A sheet of Al₂Cl₅F was studied in PET-OMat-S (machine-learned potential) (remark: doubtful: the cell and its end members may not have kept one structure), where its energy of mixing from AlCl3 and AlF3 as such sheets equals 16.21 meV/atom.